First-principles data

(101) surface of α-cristobalite SiO$_2$ with 4.9 Q³ silanols per nm², reaction Al-O-H* + GaMe3 → Al-O-GaMe2* + CH4 (next cycle's ligand exchange; following O-H* + AlMe3 → O-AlMe2* + CH4 and then O-AlMe2* + H2O → O-AlMe(OH)* + CH4 and then O-AlMe(OH)* + H2O → O-Al(OH)2* + CH4; the grafted Al is bonded to one O and one OH of the surface), A$_{cell}$ = 1.63 nm² by rev-vdW-DF2//r²SCAN+rVV10 (remark: not checked against measurements; the reference surface relaxed to a lower form; the starting fragment isn't quite the equation's) -> reactant E$_{ad}$ (negative for exothermic adsorption) -0.92 eV, E(separated products) − E(separated reactants) -1.87 eV, energy of reaction with all products still adsorbed, relative to the isolated reactants -2.07 eV, ΔE for desorption of the volatile product 0.20 eV